Calculated properties

Within rev-vdW-DF2, the dissociation of adsorbed Mo(PF)F$_2$ into adsorbed Mo(PF)F and F on Mo(110) is found to have a molybdenum-fluorine distance in the activated complex (bond being broken) of 2.21 angstrom, a ν$_{imag}$ of the transition state (magnitude, slab frozen) of 42 cm⁻¹, a net charge on the adsorbate at the saddle point (Bader partitioning) of -1.44 e and a ΔZPE‡ (forward) of -0.01 eV. the transfer of one fluorine atom from adsorbed Mo(NH)F$_5$ to the Mo/N-terminated β-Mo$_2$N(001) surface to leave adsorbed Mo(NH)F$_4$ was studied in rev-vdW-DF2, where its molybdenum-fluorine distance in the activated complex (bond being broken) equals 2.50 angstrom, its ν$_{imag}$ of the transition state (magnitude, slab frozen) equals 123 cm⁻¹, its net charge on the adsorbate at the saddle point (Bader partitioning) equals -2.00 e and its ΔZPE‡ (forward) equals 0.00 eV.